## OH-terminated α-cristobalite SiO₂(101) with 4.9 single Si-OH groups per nm², band of the Hf-O stretch of OH bonded to Hf (the 3rd highest in wavenumber of 3 such; one mode per cell) at the reacting site after the step O-Hf(C5H5)(OH)2* + H2O → O-Hf(OH)3* + CpH (earlier: HfCp(NMe2)3 binds at O-H and loses NMe2 as HNMe2, then H2O replaces the grafted group's NMe2 with OH, releasing HNMe2 (twice)), 1.6 nm² per periodic cell
r2SCAN+rVV10 results
remark: the product may have lower forms
average bond length for the stretching mode: 2.001 Å
bond-projected interatomic force constant in Cartesian coordinates: 16.8 eV/Å²